## SiC3 (#44), [100] axis strained uniaxially by +2%
GFN1-xTB (tight binding) results
directionally averaged hole effective mass (harmonic mean): 1.050 m0
strain energy E_s: 5.180 meV atom⁻¹
axial stress under uniaxial loading (tensile positive): 9.806 GPa

## spinel CdIn2Se4
DFT-LDA results
cell volume per atom: 25.9 A^3/atom